DFT results

Formula & Space group & Theory & Volume [Å³/atom] \\
\hline
Hf3S2Se2Te2 & C2 & rVV10 & 27.4 \\
Zn2InAl3O8 & Cm & MACE-MPA-0 (machine-learned potential) & 10.8 \\
Al2NP & P3m1 & PBEsol & 15.0 \\
ordered SrHf0.5Zr0.5O3 & P4/mmm & MACE-MPA-0 (machine-learned potential) & 14.5 \\